PdSe₄W in P2/m by rev-vdW-DF2 → energy of formation -0.21 eV/atom
HfSiC2 in P3m1 by PBEsol → hole mass (harmonic mean over directions) 1.360 m_e
SnSiO4 in Cmmm by WC → energy of formation -2.11 eV/atom
θ-Al2O3 in C2/m by mBJ → mean electron mass 0.43 m_e
TaV4N5 in P-6m2 by PET-OMat-S (machine-learned potential) → bulk modulus 346 GPa
NiSi₄Zr₃ in Pm, on the lattice of Ti3NiSi4 by PBEsol → density of states within about 0.2 eV of the Fermi level 0.423 states/eV per atom
CoNiSi₄ in R3̄m, +3% uniaxial strain along [0001], other dimensions held by PW91 → density of states within about 0.2 eV of the Fermi level 0.213 states/eV per atom, energy relative to the unstrained cell 8.891 meV/atom, uniaxial stress, positive in tension 6.796 GPa
Hg₂Se₃TeZn₂ in Fmm2, on the lattice of Cd2Zn2TeSe3 by PET-OMat-S (machine-learned potential) (remark: without LO-TO splitting) → top optical phonon 194 cm-1